Computed values

Formula & Space group & Case & Method & Remark & Result \\
\hline
In adatom on freestanding monolayer 1T-ZrSe$_2$ & - & - & HSE06 & - & most stable charge with Fermi level in mid gap 1 e; highest stable charge 1 e; lowest stable charge 0.00 e \\
bare GaN(10$\bar{1}$0) surface & - & surface Ga atom (bonded to 3 N, and to Cl of the adsorbate; level with the adsorbate-free surface's top heavy atom) beside reacted AlCl3 (split into AlCl2 (on Ga and N) and Cl (on Ga)), at a coverage of 1.01/nm² & r2SCAN+rVV10 & other products may be lower & shortest bond length Ga-N 1.93 Å; longest bond length Ga-N 1.96 Å; bond length Ga-Cl (to the adsorbate) 2.22 Å \\
wurtzite AlN & P6$_3$mc & Li atom occupying an Al lattice site adjacent to a Zn atom occupying an Al lattice site ($\mathrm{Li_{Al}}$–$\mathrm{Zn_{Al}}$), most stable geometry for each charge state & r2SCAN & not checked against measurements & relaxation volume (charge -1, Fermi level at the valence band top) 7.3 Å³; relaxation volume (charge -1, Fermi level at the conduction band bottom) 0.6 Å³; slope of the formation energy with tensile biaxial strain in the (001) plane (charge -1, Fermi level at the valence band top) -285 meV/%; slope of the formation energy with tensile strain under uniaxial stress along [100] (charge -1, Fermi level at the valence band top, minimum over orientations) -124 meV/%; slope of the formation energy with tensile strain under uniaxial stress along [100] (charge -1, Fermi level at the valence band top, maximum over orientations) -90 meV/% \\
cubic BAs & F$\bar{4}$3m & Be atom occupying a B lattice site adjacent to a B-site vacancy ($\mathrm{Be_{B}}$–$\mathrm{V_{B}}$), most stable geometry for each charge state & r2SCAN & the spin is unsure; the pair may not be bound; not checked against measurements & lowest principal value of the elastic dipole (positive if it expands the crystal) (charge -2, Fermi level at the valence band top) -14.5 eV; middle principal value of the elastic dipole (positive if it expands the crystal) (charge -2, Fermi level at the valence band top) 10.2 eV; highest principal value of the elastic dipole (positive if it expands the crystal) (charge -2, Fermi level at the valence band top) 10.7 eV \\
ordered Hf$_{0.5}$Zr$_{0.5}$O$_2$ & Pc & Sr atom occupying a Hf lattice site ($\mathrm{Sr_{Hf}}$), N↑ − N↓ equivalent to 1 μB at q = +1 and 0 μB at q = 0 & r2SCAN & the same atoms are lower as another defect; the host itself traps this carrier about as well; this method missed its lab check & transition level above valence band (+1/0) 0.05 eV; transition level below conduction band (+1/0) 4.42 eV \\
monoclinic HfO$_2$ & - & Lu atom occupying a Hf lattice site adjacent to a Nb atom occupying a Hf lattice site ($\mathrm{Lu_{Hf}}$–$\mathrm{Nb_{Hf}}$), charge -1, spin 1/2, about C1 symmetry, nucleus: Nb with 7 O at 2.00 to 2.27 Å, part of the defect and with the most spin & r2SCAN on HSE06 geometries & not checked against measurements; the sign means little, as η is near 1 & quadrupole coupling eQVzz/h of ⁹³Nb -109 MHz \\
amorphous ternary oxide containing indium and gallium in a mole ratio of 2 to 1 & - & O atom (bonded to 3 In and 1 Ga; 2.61 Å from the defect) at interstitial H (charge +1; as a hydroxyl; nearest metals In at 2.5 Å, In at 2.6 Å, In at 2.7 Å, In at 2.7 Å and Ga at 3.2 Å) & LAK on r2SCAN geometries & such values missed their lab check; a learned potential made the glass; the sign means little, as η is near 1 & quadrupole coupling C_Q of ¹⁷O -1.58 MHz \\
Al(CH$_3$)$_2$* + CuCl* -> Al(CH$_3$)$_2$Cl* + Cu* on Al/Cu-terminated θ CuAl$_2$ (101) & - & - & harmonic transition-state theory on RPBE//rev-vdW-DF2 & the saddle is only one stage's, and another may be higher; DFT didn't follow the whole path & log10 of the forward rate constant in s⁻¹ (200 °C, per site at unit coverages) 11.0; log10 of the forward rate constant in s⁻¹ (300 °C, per site at unit coverages) 11.1; log10 of the forward rate constant in s⁻¹ (400 °C, per site at unit coverages) 11.1; log10 of the backward rate constant in s⁻¹ (300 °C, per site at unit coverages) 9.8 \\
Na$_2$Si$_2$O$_5$ in non-crystalline form & - & one H2O molecule & transition-state theory on rev-vdW-DF2 on r2SCAN+rVV10 geometries & not checked against measurements; a learned potential made the glass; may hold only below about 10^-8 Pa; for the intact gas, which may also react with the glass; uncertain by an order of magnitude or more; a real film may be far more permeable; in some cells one of the path's saddles is unconfirmed, so the barrier may be too low, or a lower path may be missing & log10 of the permeability in mol/(m s Pa) (dilute gas, 25 °C, median over 5 cells) -23.7 \\
antipolar Pbca-ZrO$_2$ with 3.12% of the host cations replaced by beryllium and 1.56% of the oxygen sites left vacant to compensate & - & in-plane lattice fixed to the polar phase's (111) plane at +2% biaxial strain, most stable orientation of this phase, one Zr$_{31}$BeO$_{63}$ special quasirandom structure & r2SCAN & not checked against measurements & shortest edge of the pseudocubic cell 5.104 Å; middle edge of the pseudocubic cell 5.142 Å; longest edge of the pseudocubic cell 5.330 Å \\
zinc-blende GaAs & - & Sn atom occupying an As lattice site ($\mathrm{Sn_{As}}$), charge state +1, 2 unpaired electrons, free-carrier scattering neglected, defect concentration 1 × 10²⁰ cm⁻³ & HSE06 (partly with r2SCAN force constants) + T-matrix and Boltzmann transport & the same calculation in r2SCAN missed its lab check on dopants that give free carriers; the defect's scattering is probably a little low; leaves out scattering by the defect's spin or reorientation; rough, as its electronic state depends on the k-points & reduction of the lattice thermal conductivity at 300 K 45 %; added thermal resistivity at 300 K 18 m K/kW \\
amorphous In-Zn oxide (In:Zn = 2:1) & - & O atom (neighbours Zn at 1.97 Å (which has 4 O), In at 2.02 Å (5 O), Zn at 2.04 Å (5 O); 3.74 Å from the defect) at an O vacancy (charge 0; the missing O was bonded to 1 In and 3 Zn; nearest metals Zn at 1.9 Å, In at 2.2 Å, Zn at 2.3 Å, Zn at 2.3 Å and In at 3.3 Å), 1 eV broadening, energy scale calibrated to ZnO's measured peak & r2SCAN with half a core hole & not checked against measurements; a learned potential made the glass; includes a lasting rearrangement of the glass & peak cross-section of the O K-edge absorption (1st of 3 peaks) 0.86 Mb; peak cross-section of the O K-edge absorption (2nd of 3 peaks) 1.12 Mb; peak cross-section of the O K-edge absorption (3rd of 3 peaks) 0.66 Mb \\
reaction Ru(acac)2(CO)2* → Ru(acac)(CO)2* + acac* on Al-terminated RuAl(100) precovered with 14.9 Al per nm² & - & 1.61 nm² cell, acac: acetylacetonate & RPBE//rev-vdW-DF2 & the layer is metastable; DFT didn't follow the whole path & energy of the transition state relative to the gas-phase reactant 0.69 eV \\
stibnite Sb2S3 & Pnma & F on S's site, on the 4c site with 3 Sb neighbours at a mean 2.75 Å & DD-RSH-CAM & this method missed its lab check & transition level above valence band (+1/-1) 1.41 eV; transition level below conduction band (+1/-1) 0.40 eV \\
Pca2_1 HfO$_2$ (001) slab in vacuum (6 cation layers) & - & c-axis polarization, (1×2) surface cell, passivated with 2 OH⁻ at the positive polar face and 2 H⁺ at the negative polar face, 1 Al on Hf sites plus 1 F on O sites in a 52 Å² cell, dopants in the top cation layer at the negative polar face & LDA on r2SCAN+rVV10 geometries & the same calculation in r2SCAN+rVV10 missed its lab check; includes a rearrangement of a face with the dopants in the middle & segregation energy from the film's middle (negative if favorable) -1.198 eV per Al \\
non-crystalline In–Ga–Zn oxide with [In]:[Ga]:[Zn] = 4:1:1 & - & O atom (bonded to 3 In; 2.83 Å from the defect) at an O vacancy holding one H (charge -1; as H on metal; the missing O was bonded to 4 In; nearest metals In at 1.9 Å, In at 1.9 Å, In at 2.2 Å, In at 2.7 Å and In at 3.9 Å) & HSE06 on r2SCAN geometries & such values missed their lab check; a learned potential made the glass; it may ionize in a larger cell; metals trap two of the electrons, and in HSE06 such forms are almost never as stable as charge +1 & quadrupole coupling C_Q of ¹⁷O 5.48 MHz \\